- NaMn₃AlO₈ (P2₁, No. 4): HSE06 calculated band gap 3.34 eV